* reaction RhH(PF3)4(g) + 23/2 CH3CH(CH3)OH(g) → Rh(s) + 23/2 CH3C(CH3)O(g) + 4 PH3(g) + 12 HF(g): ωB97M-V with measured sublimation enthalpies (remark: this method missed its lab check) Δ$_{r}$H(298 K) 14.56 eV
* reaction Ir(C2H4)2Cp(g) + 4 AlH(CH3)2(g) → IrAl(s) + AlCp(g) + 2 Al(CH3)3(g) + 2 C2H4(g) + H2(g) + 2 CH4(g): ωB97M-V with measured sublimation enthalpies and rev-vdW-DF2's formation energy of the solid (remark: this method missed its lab check) Δ$_{r}$H(298 K) -3.95 eV
* reaction CoH(PF3)4(g) + 2 SiH2I2(g) → CoSi(s) + SiI4(g) + 4 PF3(g) + 5/2 H2(g): ωB97M-V with measured sublimation enthalpies and rev-vdW-DF2's formation energy of the solid (remark: this method missed its lab check) Δ$_{r}$H(298 K) -0.50 eV
* reaction Ir(EtCp)(chd)(g) + 9/2 CH3CH2OH(g) → Ir(s) + 9/2 CH3CHO(g) + 13/2 C2H4(g), chd: 1,3-cyclohexadiene: ωB97M-V with measured sublimation enthalpies (remark: this method missed its lab check) Δ$_{r}$H(298 K) 4.81 eV
* reaction Ru(CH2CHCHCH2)(PhEt)(g) + 24 O3(g) → Ru(s) + 12 CO2(g) + 8 H2(g) + 24 O2(g), PhEt: ethylbenzene: ωB97M-V with measured sublimation enthalpies (remark: this method missed its lab check) Δ$_{r}$H(298 K) -95.58 eV
* reaction 2 AlH3(N(CH3)3)(g) + MoO2Cl2(g) → Mo(s) + 2 AlCl(g) + N(CH3)3(g) + HCN(g) + 2 CO(g) + 7 H2(g): ωB97M(2) with measured sublimation enthalpies (remark: the same calculation in ωB97M-V missed its lab check) Δ$_{r}$H(298 K) 5.36 eV
* the reaction Mo(C6H6)2(g) + 2/3 Si3H8(g) → MoSi2(s) + 2 C6H6(g) + 8/3 H2(g): ωB97M(2) with measured sublimation enthalpies and rev-vdW-DF2's formation energy of the solid (remark: the same calculation in ωB97M-V missed its lab check) Δ$_{r}$H(298 K) -3.30 eV
* reaction 2 Co(CO)3(NO)(g) + 1/2 Si2Cl6(g) + 13/2 H2(g) → Co2Si(s) + 6 CO(g) + 3 HCl(g) + 2 NH3(g) + 2 H2O(g): ωB97M-V with measured sublimation enthalpies and rev-vdW-DF2's formation energy of the solid (remark: this method missed its lab check) Δ$_{r}$H(298 K) -6.22 eV
* reaction 2 RuCl4(g) + 7/3 Si3H8(g) → Ru2Si3(s) + 4 SiCl2(g) + 28/3 H2(g): ωB97M(2) with measured sublimation enthalpies and rev-vdW-DF2's formation energy of the solid (remark: the same calculation in ωB97M-V missed its lab check) Δ$_{r}$H(298 K) -9.74 eV
* net deposition reaction NbBr$_{5}$ (g) + 9⁄2 SiH$_{3}$CH$_{3}$ (g) -> NbSi$_{2}$ (s) + 5⁄2 SiBr$_{2}$ (g) + 27⁄4 H$_{2}$ (g) + 9⁄2 CH$_{3}$ (g): ωB97M-V with measured sublimation enthalpies and rev-vdW-DF2's formation energy of the solid (remark: this method missed its lab check) Δ$_{r}$H(298 K) 9.59 eV
* reaction 1/2 [RhCl(CO)2]2(g) + 4 SiH2Cl2(g) → RhSi(s) + 3 SiHCl3(g) + 2 CO(g) + 5/2 H2(g): ωB97M(2) with measured sublimation enthalpies and rev-vdW-DF2's formation energy of the solid (remark: the same calculation in ωB97M-V missed its lab check) Δ$_{r}$H(298 K) -1.60 eV
* the reaction W(CH3)6(g) + 2 SiH2I2(g) → WSi2(s) + 6 CH3(g) + 4 HI(g): ωB97M(2) with measured sublimation enthalpies and rev-vdW-DF2's formation energy of the solid (remark: the same calculation in ωB97M-V missed its lab check) Δ$_{r}$H(298 K) 8.15 eV
* reaction 2 Co(EtCp)2(g) + 9 Al(CH3)3(g) + 47/2 H2(g) → Co2Al9(s) + 14 C2H4(g) + 27 CH4(g): ωB97M-V with measured sublimation enthalpies and rev-vdW-DF2's formation energy of the solid (remark: this method missed its lab check) Δ$_{r}$H(298 K) -15.56 eV
* the reaction Ru(CO)5(g) + 2 [Al(CH3)2Cl]2(g) → RuAl2(s) + 2 Al(CH3)Cl2(g) + 5 CO(g) + 6 CH3(g): CCSD(T) with measured sublimation enthalpies and rev-vdW-DF2's formation energy of the solid Δ$_{r}$H(298 K) 12.92 eV
* TaSi$_{2}$(s) formation via TaI$_{5}$(g) + 13/8 Si$_{2}$H$_{6}$(g) → TaSi$_{2}$(s) + 5/4 SiI$_{4}$(g) + 39/8 H$_{2}$(g): CCSD(T) with measured sublimation enthalpies and rev-vdW-DF2's formation energy of the solid Δ$_{r}$H(298 K) -2.40 eV
* reaction 2 Ni(Me-amd)2(g) + SiH3Cl(g) → Ni2Si(s) + 3 HMe-amd(g) + CH3NCCH2(g) + HCN(g) + H2(g) + HCl(g), HMe-amd: N,N'-dimethylacetamidine, Me-amd: N,N'-dimethylacetamidinate: CCSD(T) with measured sublimation enthalpies and rev-vdW-DF2's formation energy of the solid Δ$_{r}$H(298 K) 0.27 eV
* TiSi$_{2}$(s) formation via TiCl$_{4}$(g) + 4 SiH$_{4}$(g) → TiSi$_{2}$(s) + 2 SiCl$_{2}$(g) + 8 H$_{2}$(g): CCSD(T) with measured sublimation enthalpies and rev-vdW-DF2's formation energy of the solid Δ$_{r}$H(298 K) 1.89 eV
* reaction Ni(tmeda)Cl2(g) + 2 SiH3CH3(g) → NiSi2(s) + tmeda(g) + C2H2(g) + 4 H2(g) + 2 HCl(g), tmeda: tetramethylethylenediamine: CCSD(T) with measured sublimation enthalpies and rev-vdW-DF2's formation energy of the solid Δ$_{r}$H(298 K) 3.44 eV
* reaction Ti(CH3)Cl3(g) + 4 Al(CH3)3(g) + 7/2 H2(g) → TiAl(s) + 3 Al(CH3)2Cl(g) + 7 CH4(g): ωB97M-V with measured sublimation enthalpies and rev-vdW-DF2's formation energy of the solid (remark: this method missed its lab check) Δ$_{r}$H(298 K) -5.75 eV
* reaction Ir(EtCp)(cod)(g) + 1/2 Si2Cl6(g) + 4 H2(g) → IrSi(s) + cyclo[C(CHCH3)CHCHCHCH](g) + 2 C2H4(g) + C2H2(g) + 2 CH4(g) + 3 HCl(g), cod: 1,5-cyclooctadiene: ωB97M(2) with measured sublimation enthalpies and rev-vdW-DF2's formation energy of the solid (remark: the same calculation in ωB97M-V missed its lab check) Δ$_{r}$H(298 K) 3.89 eV
* the reaction Ru(C6H6)(chd)(g) + 2 SiHCl3(g) → RuSi(s) + 2 C6H6(g) + SiCl4(g) + H2(g) + 2 HCl(g), chd: 1,3-cyclohexadiene: ωB97M(2) with measured sublimation enthalpies and rev-vdW-DF2's formation energy of the solid (remark: the same calculation in ωB97M-V missed its lab check) Δ$_{r}$H(298 K) -0.22 eV
* reaction TiCl4(g) + 52/9 [Al(CH3)2Cl]2(g) + 13/2 H2(g) → Al3Ti(s) + 13/9 Al(CH3)3(g) + 52/9 Al(CH3)Cl2(g) + 4/3 AlCl3(g) + 13 CH4(g): ωB97M-V with measured sublimation enthalpies and rev-vdW-DF2's formation energy of the solid (remark: this method missed its lab check) Δ$_{r}$H(298 K) -0.50 eV
* reaction Al(CH3)3(g) + RuO4(g) + 9/2 H2(g) → RuAl(s) + C2H6(g) + CH4(g) + 4 H2O(g): ωB97M(2) with measured sublimation enthalpies and rev-vdW-DF2's formation energy of the solid (remark: the same calculation in ωB97M-V missed its lab check) Δ$_{r}$H(298 K) -9.60 eV
* reaction RhH(PF3)4(g) + AlI3(g) + H2(g) → RhAl(s) + 4 PF3(g) + 3 HI(g): ωB97M-V with measured sublimation enthalpies and rev-vdW-DF2's formation energy of the solid (remark: this method missed its lab check) Δ$_{r}$H(298 K) 2.14 eV